Simulation summary

We ran PBEsol on Hg6STe5 in No. 156 and found that its lowest optical phonon frequency at Γ (imaginary shown as negative) is 13.36 cm-1, its reflectance at 589 nm is 36.80 %, its index of refraction at 589 nm is 3.708, its k (589 nm) is 1.142, its index of refraction at 193 nm is 1.380 and its k (193 nm) is 1.927.
We ran PET-OMat-S (machine-learned potential) on CuAu-type copper indium sulfide and found that its lowest optical phonon frequency at Γ (imaginary shown as negative) is 64.25 cm-1.
When TaPt2Ni in No. 119 is calculated with PBEsol, the lowest optical phonon frequency at Γ (imaginary shown as negative) is 120.6 cm-1.
We ran r²SCAN on Mo3IrN in No. 221 and found that its lowest optical phonon frequency at Γ (imaginary shown as negative) is -105.6 cm-1.
When ordered In0.8Ga0.2P0.6As0.4 in No. 8 is calculated with PET-MAD-S 1.6 (machine-learned potential), the lowest optical phonon frequency at Γ (imaginary shown as negative) is 51.98 cm-1.
We ran PET-OMAD-S (machine-learned potential) on ScAuGa in No. 189 and found that its lowest optical phonon frequency at Γ (imaginary shown as negative) is 74.61 cm-1.
When ZrNi2Hg3 in No. 191 is calculated with PET-OMat-S (machine-learned potential), the lowest optical phonon frequency at Γ (imaginary shown as negative) is -60.37 cm-1.
When ScBiS in P4/nmm is calculated with PBEsol, the lowest optical phonon frequency at Γ (imaginary shown as negative) is -92.09 cm-1.
We ran MACE-MPA-0 (machine-learned potential) on ordered Sc2Si0.5Ge0.5Te in No. 10 and found that its lowest optical phonon frequency at Γ (imaginary shown as negative) is 78.47 cm-1.
When PbRh2S6 in No. 162 is calculated with PBEsol, the lowest optical phonon frequency at Γ (imaginary shown as negative) is -37.84 cm-1.
When Ti3V3C4 in No. 156 is calculated with PET-OMat-S (machine-learned potential), the lowest optical phonon frequency at Γ (imaginary shown as negative) is -59.99 cm-1.
We ran PET-OMat-S (machine-learned potential) on ZrNbN in No. 129 and found that its lowest optical phonon frequency at Γ (imaginary shown as negative) is 129.1 cm-1.
When polonium in No. 154 is calculated with r²SCAN, the lowest optical phonon frequency at Γ (imaginary shown as negative) is 56.00 cm-1.
We ran r2SCAN+D3(BJ) on C2H6Br2SSe in No. 14 and found that its lowest optical phonon frequency at Γ (imaginary shown as negative) is 13.94 cm-1.
When AgAu5In2 in Pmm2 is calculated with MACE-MPA-0 (machine-learned potential), the lowest optical phonon frequency at Γ (imaginary shown as negative) is 37.07 cm-1.
We ran PET-OMAD-S (machine-learned potential) on CaPdCuGa2 in No. 119 and found that its lowest optical phonon frequency at Γ (imaginary shown as negative) is 69.52 cm-1.
We ran PET-OMat-S (machine-learned potential) on ScAgSi2 in No. 129 and found that its lowest optical phonon frequency at Γ (imaginary shown as negative) is 41.28 cm-1.
We ran SevenNet-0 (machine-learned potential) on Mg2ScCrO6 in No. 12 and found that its lowest optical phonon frequency at Γ (imaginary shown as negative) is -50.31 cm-1.
We ran PET-OMAD-S (machine-learned potential) on BaYAg4 in No. 216 and found that its lowest optical phonon frequency at Γ (imaginary shown as negative) is 67.68 cm-1.
When CeMnNiGe2 in No. 119 is calculated with MACE-MPA-0 (machine-learned potential), the lowest optical phonon frequency at Γ (imaginary shown as negative) is 88.96 cm-1.
We ran PBEsol on SrLuFe2O5 in No. 123 and found that its lowest optical phonon frequency at Γ (imaginary shown as negative) is 75.63 cm-1.
When MnPtNi2 in No. 123 is calculated with PET-OMat-S (machine-learned potential), the lowest optical phonon frequency at Γ (imaginary shown as negative) is 154.6 cm-1.
We ran MEAM (force field) on Mn14FeCo in No. 123 and found that its lowest optical phonon frequency at Γ (imaginary shown as negative) is 81.54 cm-1.
We ran PBEsol on Mg2RhAl in No. 194 and found that its lowest optical phonon frequency at Γ (imaginary shown as negative) is 92.52 cm-1.
When Ta5Au3 in No. 123 is calculated with MACE-MPA-0 (machine-learned potential), the lowest optical phonon frequency at Γ (imaginary shown as negative) is 23.15 cm-1.
When NbNi2Fe in No. 123 is calculated with rVV10, the lowest optical phonon frequency at Γ (imaginary shown as negative) is 149.9 cm-1.
When HfMn2Zn3 in No. 123 is calculated with HSE06 (remark: not the ground state), the lowest optical phonon frequency at Γ (imaginary shown as negative) is 90.03 cm-1.
When CoNi2Ag3Al6 in No. 6 is calculated with MACE-MPA-0 (machine-learned potential), the lowest optical phonon frequency at Γ (imaginary shown as negative) is 54.58 cm-1.
When TiCuNi3Al in Amm2 is calculated with MACE-MPA-0 (machine-learned potential), the lowest optical phonon frequency at Γ (imaginary shown as negative) is 26.39 cm-1.
We ran LDA on half-Heusler TiCoAs in F-43m and found that its lowest optical phonon frequency at Γ (imaginary shown as negative) is 265.7 cm-1.
When Ba2SiO2S2 in P21/m is calculated with MACE-MPA-0 (machine-learned potential), the lowest optical phonon frequency at Γ (imaginary shown as negative) is 39.78 cm-1.
When Ba2RuHgO6 in No. 225 is calculated with PBEsol, the lowest optical phonon frequency at Γ (imaginary shown as negative) is -135.3 cm-1.